crystal & space group & system & theory & mean transverse normal strain [%] \\
\hline
WC-type zirconium monotelluride & - & uniaxial strain ε = -3% along [1-100] & r²SCAN & 0.856 \\
LiSmPd2P2 & P-3m1 & uniaxial strain ε = -2.4% along [1-100] & GGA-PBEsol & 0.881 \\
LaYSbBi & R3m & -2% uniaxial strain along [11-20] & r²SCAN & 0.595 \\
Sr2ScTaO6 & P4/mmm & uniaxial strain ε = +0.5% along [001] & r²SCAN & -0.087 \\
Sc4Fe & I4/m & +1.5% uniaxial strain along [001] & r²SCAN & -0.448 \\
VSn4Te10 & P-3m1 & -2% uniaxial strain along [11-20] & rVV10 & 1.134 \\
dizirconium silicide & I4/mcm & uniaxial strain ε = -1.2% along [110] & r²SCAN & 0.282 \\
Sr3Bi2Se6 & R-3m & uniaxial strain ε = +1.2% along [1-100] & r2SCAN+D3(BJ) & -0.368 \\